NiCd in Fd-3m
functional: DFT-r2SCAN
TC: 191 K
molecular-field ordering temperature: 373 K
Curie–Weiss temperature: 359 K
magnon bandwidth W: 659 meV